{"compound": "the reaction CH3CHC* → CH2CHC* + H* on Ru(10-11)", "method": "rev-vdW-DF2", "remark": "not checked against measurements", "surface reaction energy ΔE, each adsorbate in its own cell [eV]": -0.44}
{"compound": "the reaction MoO2(CH3)I* → MoO2I* + CH3* on Mo(321)", "method": "r2SCAN+rVV10//rev-vdW-DF2", "remark": "this method puts whole depositions too far uphill", "surface reaction energy ΔE, each adsorbate in its own cell [eV]": -0.35}
{"compound": "clean W(110) surface", "system": "reaction Hf(NMe2)4 → Hf(NMe2)3* + NMe2* (Hf(NMe2)4 = tetrakis(dimethylamido)hafnium), lateral cell area: 1.13 nm²", "method": "optB88-vdW//r2SCAN+rVV10", "remark": "not checked against measurements", "E(adsorbed products) − E(separated reactants) [eV]": -3.58}
{"compound": "amorphous SiO2 with 4.1 OH/nm²", "system": "reaction [C8H11O2Si]* + Ru(tmm)(CO)3 → [C8H11O2Si]Ru(tmm)(CO)2* + CO (Ru(tmm)(CO)3 = tricarbonyl(trimethylenemethane)ruthenium) at a full inhibitor layer of trimethoxy(phenyl)silane (bound by SiPh(OMe)3 + H* → SiC8H11O2* + CH4O; 2.1 per nm²), lateral cell area: 1.45 nm²", "method": "optB88-vdW//r2SCAN+rVV10", "remark": "not checked against measurements; one patch of a glass that a learned potential made; the slab has a lower form", "E(adsorbed products) − E(separated reactants) [eV]": 0.67, "reaction energy from the separated reactants to the separated products [eV]": 0.84}